Simulation summary

RPBE on rescaled rev-vdW-DF2 geometries predicts that Mn-doped W(110) (one substitutional Mn in the topmost layer) (remark: the same calculation in rev-vdW-DF2 missed its lab check on pure metals) has a formation energy of substitutional Mn with respect to an isolated Mn atom and elemental solid W of -3.25 eV and a segregation energy relative to the equivalent site 4.4 Å below the surface (negative if this site is favored) of -0.55 eV.
PBEsol gives the band of the symmetric Ge-H stretch of GeH3 bonded to Si (one mode per cell) at the reacting site after the step GeH4(g) → GeH3* + H* (at two neighbouring top atoms (bare Si and bare Si)) on otherwise H-covered Si(111) (1.2 nm² cell) (remark: not checked against measurements; the product may have lower forms; rough, from few k-points) an integrated IR absorption intensity per cell, summed over both in-plane polarisations of 1.2 km/mol.
PBE0-D3(BJ)//ωB97X-D3(BJ) gives the gas-phase dissociative electron attachment e⁻ + GeH(NMe2) → Ge(NMe2)⁻ + H (remark: not checked against measurements; a ground state's spin is unsure) an Eth (thermochemical, 0 K) of 2.45 eV.
DLPNO-CCSD(T)/CBS//B3LYP-D4 plus ωB97M-V/SMD solvation gives the HF-assisted hydrolysis of the B–F bond of [B(OH)₂F-F]⁻ in aqueous solution (3 extra explicit H2O, [etchant] = 1 M, dissociative mechanism) (remark: this method missed its lab check) a free energy of the pre-reaction complex with respect to the isolated reactants at 25 °C of 16.5 kJ mol⁻¹, a Gibbs energy of the first transition state relative to the separated reactants (B-F breaks and H transfer, 25 °C) of 70.1 kJ/mol, a free-energy change at 25 °C from the separated reactants to the intermediate with the bond broken and the site left vacant of 39.7 kJ mol⁻¹, a Gibbs free energy of TS2 (B–O bond formation with H transfer) relative to the separated reactants at 25 °C of 52.6 kJ mol⁻¹ and a product-complex free energy at 25 °C, referenced to the free reactants of 42.5 kJ mol⁻¹.
LAK on r2SCAN geometries predicts that an O atom (bonded to 2 Ga and 1 Zn; 2.72 Å from the defect) at an O vacancy holding one H (charge +1; as H on metal; the missing O was bonded to 2 Ga and 1 Zn; nearest metals Ga at 1.7 Å, Ga at 1.8 Å, Zn at 3.4 Å, Ga at 3.9 Å and In at 3.9 Å) in low-density a-InGaZnO₄ (ρ = 5.24 g/cm³) (remark: such values missed their lab check; a learned potential made the glass) has a C_Q (e²qQ/h) of ¹⁷O of 4.34 MHz.
one-shot HSE06 on r2SCAN+rVV10 orbitals and geometries predicts that an unsupported (010) nanosheet comprising 6 cationic layers of m-HfO₂ (P21/c) (2 NH₃ adsorbed on each surface per 26 Å² cell) (remark: not checked against measurements; sensitive to the arrangement of H; the k-mesh can miss a band edge) has an electron affinity from the bulk CBM, averaged over both surfaces of -0.30 eV.
LAK on r2SCAN geometries gives an O atom (of a hydroxyl; neighbours Ga at 1.89 Å (which has 4 O), Zn at 2.15 Å (5 O); H at 0.967 Å; 0.97 Å from the defect) at interstitial H (charge +1; as a hydroxyl; nearest metals Ga at 2.3 Å, Zn at 2.6 Å, Ga at 2.9 Å, In at 3.1 Å and Ga at 3.2 Å) in amorphous In-Ga-Zn-O (In:Ga:Zn = 2:2:1) (remark: such values missed their lab check; a learned potential made the glass; includes a lasting rearrangement of the glass) a C_Q (e²qQ/h) of ¹⁷O of 7.25 MHz and an asymmetry ηQ of the quadrupole coupling tensor of 0.88.
PBE0-D3(BJ) gives the gas-phase reaction Zr(NMe2)3(OPh) → Zr(NMe2)3 + OPh a Zr-O internuclear distance to the outgoing ligand in the undissociated reactant of 1.984 Å, a Σ(Wiberg-Mayer bond orders) to the leaving ligand of 0.78, a relaxed force constant of the bond that breaks of 270 N/m, a total Bader charge of the departing ligand in the reactant complex of -0.73 e and an electronic dissociation energy to frozen fragments of 458 kJ mol⁻¹.
transition-state theory on optB88-vdW//r2SCAN+rVV10 gives ethanol adsorbed on amorphous SiO2 with 4.1 OH per nm² (1.45 nm² cell, gas at 10 Pa) (remark: not checked against measurements; one patch of a glass that a learned potential made; the slab has a lower form) a log10 of the equilibrium fractional coverage of the molecular (non-dissociated) precursor state at 250 °C, ignoring its reactions of -2.7.
rev-vdW-DF2 gives a bilayer van der Waals heterostructure of HfSe₂ on GaSe in the antiparallel AbbA CbA configuration (stacking written from the bottom layer up, anion sites capitalized, lattice mismatch fully accommodated by strain) (remark: not checked against measurements) a VBM relative to the vacuum level above of -5.753 eV and a CBM vs. vacuum (top surface) of -5.182 eV.
HSE06 on r2SCAN geometries predicts that a Ga atom (bonded to 4 O; 3.72 Å from the defect) at an O vacancy holding two H (charge 0; as two H on metals; the missing O was bonded to 1 In, 1 Ga and 1 Zn; nearest metals Ga at 2.2 Å, Zn at 2.2 Å, In at 2.3 Å, Zn at 3.3 Å and Zn at 3.5 Å) in amorphous In-Ga-Zn-O (In:Ga:Zn = 1:3:6) (remark: such values missed their lab check; a learned potential made the glass) has a ⁷¹Ga quadrupole coupling constant (C_Q) of -18.1 MHz.
rev-vdW-DF2 gives the reaction CH3NCH* → CH3N* + CH* on Mo/Si-terminated tetragonal MoSi2(110) (remark: this method missed its lab check) a forward activation barrier from the adsorbed reactant of 1.26 eV.